{"compound": "K2NiF4-type Rb2ZnF4", "space_group": "I4/mmm", "method": "MACE-MPA-0 (machine-learned potential)", "mean atomic volume [Å³/atom]": 17.8}